{"compound": "Ba₃ZrTi₂O₉ (barium zirconium titanium oxide)", "space_group": "Pmm2", "system": "(010) plane strained biaxially by +2%", "method": "r2SCAN meta-GGA", "energy relative to the unstrained cell [meV/atom]": 7.743, "mean in-plane stress, positive in tension [GPa]": 4.644}
{"compound": "CrCo₃S₄ (chromium cobalt sulfide)", "space_group": "P4̄3m", "system": "(001) plane strained biaxially by +1%", "method": "r2SCAN meta-GGA", "energy relative to the unstrained cell [meV/atom]": 1.334, "mean in-plane stress, positive in tension [GPa]": 1.494}
{"compound": "alpha-titanium", "space_group": "P6₃/mmc", "system": "(112̄0) plane strained biaxially by +1%", "method": "PET-OMat-S (machine-learned potential)", "energy relative to the unstrained cell [meV/atom]": 2.576, "mean in-plane stress, positive in tension [GPa]": 2.024}
{"compound": "rubidium lithium molybdate", "space_group": "P31c", "system": "(0001) plane strained biaxially by -0.5%", "method": "MACE-MPA-0+D3(BJ) (machine-learned potential)", "energy relative to the unstrained cell [meV/atom]": 0.161, "mean in-plane stress, positive in tension [GPa]": -0.284}
{"compound": "scandium(III) selenide", "space_group": "Fddd", "system": "+2% (001) biaxial strain, out-of-plane dimension fixed", "method": "DFT (PBEsol)", "energy relative to the unstrained cell [meV/atom]": 6.080, "mean in-plane stress, positive in tension [GPa]": 2.245}
{"compound": "Zr₄N₂O₅", "space_group": "I4cm", "system": "+2% (110) biaxial strain, out-of-plane dimension fixed", "method": "MACE-MPA-0+D3(BJ) (machine-learned potential)", "energy relative to the unstrained cell [meV/atom]": 14.48, "mean in-plane stress, positive in tension [GPa]": 9.065}
{"compound": "Ga₂AsSb", "space_group": "R3m", "system": "(101̄0) plane strained biaxially by +2%", "method": "MACE-MPA-0 (machine-learned potential)", "energy relative to the unstrained cell [meV/atom]": 6.326, "mean in-plane stress, positive in tension [GPa]": 1.863}
{"compound": "rock-salt YN", "space_group": "Fm-3m", "system": "+3.38% shear strain between [001] and [110]", "method": "SevenNet-l3i5 (machine-learned potential)", "energy relative to the unstrained cell [meV/atom]": 5.943, "shear stress [GPa]": 3.785}
{"compound": "Ti₄SnS₁₀ (titanium tin sulfide)", "space_group": "C2/m", "system": "+3.6% (001) biaxial strain, out-of-plane dimension fixed", "method": "PET-MAD-S 1.6+D3(BJ) (machine-learned potential)", "energy relative to the unstrained cell [meV/atom]": 16.02, "mean in-plane stress, positive in tension [GPa]": 3.183}
{"compound": "tetragonal calcium titanium oxide perovskite", "system": "+0.8% strain applied along the [100] axis", "method": "r2SCAN meta-GGA", "energy relative to the unstrained cell [meV/atom]": 0.489, "uniaxial stress, positive in tension [GPa]": 2.010}
{"compound": "Ga₂B₃N₅", "space_group": "Cm", "system": "+1.5% (010) biaxial strain, out-of-plane dimension fixed", "method": "r2SCAN meta-GGA", "energy relative to the unstrained cell [meV/atom]": 7.847, "mean in-plane stress, positive in tension [GPa]": 10.82}
{"compound": "Si₃Ge₅", "space_group": "R3m", "system": "+3% (0001) biaxial strain, out-of-plane dimension fixed", "method": "DFT (PBEsol)", "energy relative to the unstrained cell [meV/atom]": 22.04, "mean in-plane stress, positive in tension [GPa]": 5.166}
{"compound": "spinel ZnGa2O4", "space_group": "Fd-3m", "system": "+1.6% uniaxial strain along [001], other dimensions held", "method": "vdW-DF3-opt1", "energy relative to the unstrained cell [meV/atom]": 1.450, "uniaxial stress, positive in tension [GPa]": 3.929}
{"compound": "Pb₅MgSe₃Te₃", "space_group": "P3m1", "system": "(112̄0) plane strained biaxially by -4.5%", "method": "GFN1-xTB (tight binding)", "energy relative to the unstrained cell [meV/atom]": 43.08, "mean in-plane stress, positive in tension [GPa]": -6.271}
{"compound": "cubic barium titanium oxide", "space_group": "Pm3̄m", "system": "shear strain of +1.5% between the [001] and [110] directions", "method": "r2SCAN meta-GGA", "energy relative to the unstrained cell [meV/atom]": 1.206, "shear stress [GPa]": 1.987}
{"compound": "KPH", "space_group": "P1", "system": "+3% strain applied along the [100] axis", "method": "PET-OMat-S (machine-learned potential)", "remark": "doubtful: this method may have relaxed the cell to another structure than the given one", "energy relative to the unstrained cell [meV/atom]": 1.226, "uniaxial stress, positive in tension [GPa]": 0.475}